First-principles data

Compound & System & Functional & Remark & Result \\
\hline
free-standing HfO$_{2}$ slab (parent phase: tetragonal P42/nmc, orientation: (001), cation layers: 6) & Miller indices referred to a 3.6 × 3.6 × 5.2 Å cell, under -3% biaxial strain, clean surfaces & r²SCAN+rVV10 & not checked against measurements & average surface M–O_2c bond length 1.99 Å; average surface M–O_4c bond length 2.20 Å \\
Pca2_1 ZrO$_{2}$ (101) slab in vacuum (8 cation layers) & polarization along c, H$_{2}$O adsorbed on both sides, 1 per side per 37 Å² surface cell & r²SCAN+rVV10 & not checked against measurements; it may have no barrier to the lower form; only metastable & avg. O bond length (O CN = 2, negative polar face) 1.96 Å; average net Bader charge of O with 2 cation neighbors at the P− surface -1.24 e; avg. O bond length (O CN = 3, negative polar face) 2.13 Å; average net Bader charge of O with 3 cation neighbors at the P− surface -1.33 e; mean bond distance to the cation for 1-coordinate OH on the negatively polarised face 1.96 Å; Bader charge averaged over OH species bonded to 1 cation at the surface with negative bound charge -0.63 e \\
a free-standing (001) film of 7 cation layers cut from polar orthorhombic (Pca21) Hf0.5Zr0.5O2 & polar axis c, Hf and Zr in alternate planes, bare, faces named by its polarization as cut & r²SCAN+rVV10 & not checked against measurements; the film left that phase as it relaxed, and what it became depends on the search & avg. O bond length (O CN = 2, positive polar face) 2.02 Å; average net atomic charge (Bader) of oxygen with 2 cation neighbors at the polarization's positive face -1.27 e; avg. O bond length (O CN = 3, positive polar face) 2.10 Å; average net atomic charge (Bader) of oxygen with 3 cation neighbors at the polarization's positive face -1.32 e \\